When Sn substituting for Al at the Σ5 (310)[001] symmetric tilt grain boundary in θ-CuAl2 (one Al atom replaced by solute per 0.91 nm² of GB, 2.2 Å from the boundary plane) is calculated with r2SCAN meta-GGA (remark: not checked against measurements), the impurity segregation energy with respect to a substitutional lattice site in bulk CuAl2 (negative if bound) is -0.02 eV.

We ran DFT-LDA on Pca2₁ ZrO2:N (3.12% anion-site substitution, 1.56% of O sites vacant for charge compensation) ((001) layer strained 0% along both in-plane axes, Zr32O61N2 cell, single ferroelectric domain, long axis labeled 1, polarized along axis 3 relative to the fluorite structure) (remark: not checked against measurements) and found that its stiffness matrix element C44 is 81 GPa, its stiffness matrix element C55 is 87 GPa and its stiffness matrix element C66 is 119 GPa.

We ran r2SCAN meta-GGA on an In atom (bonded to 6 O; 3.94 Å from the defect) at an O vacancy holding one H (charge -1; as H on metal; the missing O was bonded to 1 Ga and 3 Zn; nearest metals Zn at 1.8 Å, Zn at 1.9 Å, Zn at 2.0 Å, Ga at 3.0 Å and In at 3.3 Å) in InGaZnO4 in the amorphous phase (remark: not checked against measurements; a learned potential made the glass; it may ionize in a larger cell; metals trap two of the electrons, and in HSE06 such forms are almost never as stable as charge +1; without the cell's charged background, about 0.2 eV higher per unit of positive charge; with the core hole its sign may differ) and found that its initial-state In 1s core-level binding energy shift relative to the In average in the defect-free film is -0.39 eV and its change in the atom's initial-state In 1s binding energy on introducing the defect is -0.33 eV.

When one impact of a neutral 50 eV Ar atom on p(2×2) asymmetric-dimer model of clean Si(100) (incident at 55° from the normal, on a line that passes 0.80 Å from Si at the top and 1.31 Å from Si 1.4 Å below the top, slab at 0 K, at the moment of the greatest force on the projectile) is calculated with r²SCAN+rVV10 on r²SCAN geometries (remark: not checked against measurements; one trajectory, not a mean), the potential energy V (zero for the slab at rest with the projectile far away) is 12.89 eV.

We ran RPBE//r²SCAN+rVV10 on the reaction O(surface) + Cl2(g) → 2 Cl(surface) + 1/2 O2(g) on rutile TiO2 with 5.2 substitutions per nm² (2 Cl for one O) on its originally clean (110) facet (cell area 1.15 nm²) (remark: not checked against measurements; a rebuilt layer, which a real surface needn't reach; sensitive to the slab's thickness) and found that its mean energy of reaction for building up this coverage from zero is 0.48 eV.

We ran ωB97M-V//ωB97X-D3(BJ) on the gas-phase dissociative electron attachment e⁻ + SiH(NMe2)3 → Si(NMe2)3 + H⁻ (remark: not checked against measurements) and found that its thermochemical threshold at 0 K is 3.29 eV.

When a surface Hf atom (bonded to 5 O, and to O of the adsorbate; 3.1 Å below the adsorbate-free surface's top heavy atom) beside reacted CO2 (turned into CHO3 (with OH from the slab, on Hf)) on amorphous HfO2 with 6.7 OH per nm² (coverage 0.84 per nm²) is calculated with PBEsol ΔSCF on r²SCAN+rVV10 geometries (remark: its lab check passed, but had no case like this; one small patch, and a learned potential made the glass; other products may be lower; less sure for a transition metal in a compound), the ΔBE(Hf 4f7/2) vs. the substrate peak is 0.44 eV.

We ran r²SCAN-D4//ωB97X-D3(BJ) on the gas-phase dissociative ionization e⁻ + NbO2 → NbO⁺ + O + 2 e⁻ (remark: not checked against measurements) and found that its thermochemical threshold at 0 K is 14.11 eV.